DFT results

The In_Ag–Mn_Ag defect pair in elemental silver (Fm-3m, cubic) (108-site supercell, 2.97 Å apart, on lattice sites 2.90 Å apart, sharing 4 host neighbours) was studied in r2SCAN, where its In site moment, m(In) equals 0.02 Bohr magnetons and its Mn site moment, m(Mn) equals 4.27 Bohr magnetons. Diffusion of interstitial indium in Ta2AlC (P6_3/mmc, hexagonal) was studied in r2SCAN, where its magnetic moment of In at the transition state equals 0 Bohr magnetons, its V_rel (saddle point) equals 17.5 Å^3, its nearest indium-tantalum distance at the transition state equals 2.90 angstrom and its nearest indium-aluminum distance at the transition state equals 2.92 angstrom.